DFT results

ordered AlTe$_{0.5}$Se$_{0.5}$ in R3m, no. 160 was studied in PET-MAD-S 1.6+D3(BJ) (machine-learned potential), where its E$_{f}$ equals -0.59 eV per atom.
Within PBEsol, Co$_{3}$S$_{4}$ in Fd$\bar{3}$m, no. 227 is found to have an E$_{f}$ of -0.57 eV per atom. As measured, Co3S4 (Fd-3m) has a formation enthalpy of -347.5 kJ/mol (linnaeite, 298 K).
Within SevenNet-0 (machine-learned potential), MgYGa in P$\bar{6}$2m, no. 189 is found to have an E$_{f}$ of -0.51 eV per atom.
Within rev-vdW-DF2, Ti$_{7}$SiC$_{8}$ in P3m1, no. 156 is found to have an E$_{f}$ of 0.28 eV per atom.
Within vdW-DF-cx, ordered Cd$_{0.5}$Zn$_{0.5}$O in P3m1, no. 156 is found to have an E$_{f}$ of -1.40 eV per atom.
Within PBE, ordered NiGe$_{0.625}$Si$_{0.375}$ in Pm, no. 6 is found to have an E$_{f}$ of -0.37 eV per atom.
Within PBE, In$_{3}$PAsSb in Cm, no. 8 is found to have an E$_{f}$ of -0.18 eV per atom.
TiTaC$_{2}$ in R$\bar{3}$m, no. 166 was studied in PBE, where its E$_{f}$ equals -0.81 eV per atom.
Within PBE, CoZn$_{5}$O$_{6}$ in Cm, no. 8 (remark: not the ground state) is found to have an E$_{f}$ of -1.28 eV per atom.
CoPt2Ni2Si4 in P3m1 was studied in MACE-MPA-0 (machine-learned potential), where its E$_{f}$ equals -0.35 eV per atom.
Cs$_{2}$LiBiCl$_{6}$ in P4/mmm, no. 123 was studied in PBE, where its E$_{f}$ equals -1.73 eV per atom.
Within PET-OMat-S (machine-learned potential), ordered KCl$_{0.8}$Br$_{0.2}$ in R$\bar{3}$m, no. 166 is found to have an E$_{f}$ of -2.05 eV per atom.